DFT results

Task: estimate the RPBE//rev-vdW-DF2 result for the reaction NiCp(NO)* → Ni(Cp)* + NO* on Si-terminated NiSi2(111) precovered with 7.8 H per nm² (1.15 nm² cell) (remark: the layer rearranges into a higher form than its reference, and a lower one may exist).
Answer: apparent activation energy relative to the gas-phase reactant 1.57 eV

Q: What does HSE give for the Ag_Al defect in w-AlN (net spin 2 μB at charge 0 and 1 μB at charge -1)?
A: The ε(-/0) − E_v is 1.72 eV and the E_c − ε(-/0) is 3.88 eV.

Q: What does PBEsol ΔSCF on r²SCAN+rVV10 geometries give for an N atom (bonded to 2 C and Zr, and to Mo of the surface; one of 3 alike) of intact adsorbed Zr(NEtMe)4 on bare Mo(110) surface (coverage 0.65 per nm²) (remark: its lab check passed, but had no case like this)?
A: The N 1s core-level binding energy (CLBE, Fermi-level reference, aligned to one measured peak) is 398.71 eV.

Task: estimate the LC-ωPBE-D3(BJ)/SMD//B3LYP-D4 result for acid hydrolysis of the Ge–O bond in the GeO2 cluster model Ge(OH)3-OGe(OH)3 by aqueous H3O⁺ (1 further explicit water, etchant at 1 mol/L, associative path) (remark: this method missed its lab check; with so few waters the separated reactants lie too high, so the etchant seems too reactive).
Answer: Gibbs free energy of the reactant complex relative to the separated reactants at 25 °C 19.6 kJ mol⁻¹, activation free energy from the separated reactants to the first transition state (Ge–O bond formation) at 25 °C 33.8 kJ mol⁻¹, Gibbs energy change from the separated reactants to the first intermediate (adduct) at 25 °C 32.3 kJ mol⁻¹, G_rel of the 2nd TS (H transfer, 25 °C, reference: reactants at infinite separation) 48.8 kJ mol⁻¹, ΔG(IM2) relative to isolated reactants (adduct, T = 25 °C) 40.3 kJ mol⁻¹ and ΔG(isolated reactants → TS3) at 25 °C with Ge-O bond breaking and H transfer in TS3 55.0 kJ mol⁻¹

Q: What does r²SCAN + harmonic transition-state theory give for an O vacancy near the interface of monoclinic HfO2(001) on amorphous SiO2 (0.5 Å into the monoclinic HfO2 from interface 2, total charge 0, reaction: the O vacancy + H2 → 2 H on its cations) (remark: one path at one site in one model; only H's modes are counted, with one too many at the saddle; no tunnelling; not checked against measurements)?
A: The hydrogen/deuterium rate ratio of the back reaction at 125 °C is 0.5 and the hydrogen/deuterium rate ratio of the back reaction at 400 °C is 0.6.

Task: estimate the RPBE result for a single iron adatom on a bare TiC(100) surface (unreacted with the surface) (remark: the same calculation in r2SCAN+rVV10 missed its lab check).
Answer: E_b = E_slab + E_atom − E_slab+atom 2.60 eV

Q: What does r²SCAN on HSE06 geometries give for C on Al's site next to La on Al's site in alpha-Al2O3 (R-3c) (charge -2, spin 1/2, about C1 symmetry, nucleus: O with 1 C at 1.41 Å, 2 Al at 1.87 to 1.91 Å and 1 La at 2.19 Å, 1.41 Å from the atom with the most spin) (remark: in a test radical the isotropic part was over 25% off the all-electron value)?
A: The isotropic part of the ¹⁷O hyperfine tensor is -19.9 MHz and the axial component of the ¹⁷O hyperfine tensor, (A∥ − A_iso)/2 is -9.57 MHz.

Q: What does PBEsol at r²SCAN's lattice give for the O_As-Si_Al complex in zinc-blende AlAs (charge 0, C3v symmetry, local vibrational mode: the highest of 8, 2-fold degenerate)?
A: The harmonic vibrational frequency (64-site supercell, single k-point) is 503 cm⁻¹.

Task: estimate the r²SCAN+rVV10 result for a loss peak (mostly the Si-H stretch of SiH2 bonded to three Ir; the higher in wavenumber of 2 such) in the infrared difference spectrum (after less before, reacting groups only, field normal to the surface, 20 cm-1 line width) of the step SiH3* → SiH2* + H* (earlier: SiH4 dissociates at its bond to H) on bare Ir(111) (1.0 nm² cell) (remark: such values missed their lab check in r2SCAN+rVV10; one H had left the Si atom beforehand, which the equation doesn't show; the product may have lower forms).
Answer: ω_harm 2170 cm⁻¹

Q: What does RPBE on rescaled PBEsol geometries give for atomic Si_ads on the (0001) face of hexagonal Ru (No. 194) (unreconstructed, with the A step (close-packed, with a square microfacet), on the vicinal (01-19) surface with terraces 10.5 Å wide on average, between A and B steps in turn, one Si per 8.1 Å of step, with Si at the step, bonded to 2 Ru of the step's foot, 2 Ru of the step's edge and 1 Ru of the terrace) (remark: not checked against measurements)?
A: The ΔE vs. lowest-energy terrace site is -1.05 eV.

Task: estimate the detailed balance with unit sticking on RPBE//rev-vdW-DF2 result for CH3CHCH2 adsorbed on the Si-terminated Mo5Si3(110) surface (remark: the same calculation in rev-vdW-DF2 missed its lab check on binding energies).
Answer: log10(k_des/s⁻¹) at 200 °C 11.0, log10(k_des/s⁻¹) at 300 °C 12.2 and log10(k_des/s⁻¹) at 400 °C 12.9

Q: What does r²SCAN on HSE06 geometries give for the Fe_Ga-Zn_Ga complex in wurtzite GaN (No. 186) (charge -1, spin 5/2, about Cs symmetry, nucleus: Fe with 4 N at 1.92 to 1.98 Å, part of the defect and with the most spin) (remark: transition-metal guests' couplings missed their lab check; the orbital term is left out, and may be large)?
A: The ⁵⁷Fe Fermi contact coupling is -10.7 MHz and the ⁵⁷Fe dipolar hyperfine parameter A_dip (A∥ = A_iso + 2A_dip) is -0.13 MHz.

Q: What does r²SCAN give for the Ir_Zr defect in monoclinic ZrO2 (No. 14) (net spin 1 μB at charge 0 and 0 μB at charge -1) (remark: the host also self-traps holes; such barriers missed their lab check, and real ones can be far lower)?
A: The Marcus barrier for hole capture in charge state -1 is 0.52 eV.

Q: What does GGA-PBEsol give for vacancy-compensated Al-doped Pca2₁ Hf0.25Zr0.75O2, Al on 12.5% of cation sites and vacancies on 3.12% of O sites (stress-free, one quasi-random Zr21Hf7Al4O62 cell) (remark: not checked against measurements; a more distorted form of the stress-free polar phase is lower)?
A: The B_H is 165 GPa and the isotropic aggregate shear modulus, (G_V + G_R)/2 is 74 GPa.

Q: What does r²SCAN give for antipolar orthorhombic (Pbca) ZrO2 with Al on 6.25% of the cation sites and compensating vacancies on 1.56% of the O sites, the dopants filling adjacent cation planes in turn normal to the polar phase's c axis (stress-free, Zr30Al2O63 cell) (remark: not checked against measurements)?
A: The energy above the polar orthorhombic phase (Pca2_1) is 8.1 meV per formula unit.

Q: What does optB86b-vdW on r²SCAN geometries give for vacancy-assisted Cd migration in cubic zirconium carbide ZrC (No. 225) (on Zr's site, paired with a vacancy of Zr) (remark: not checked against measurements)?
A: The vacancy–solute binding energy, positive for attraction is 3.30 eV.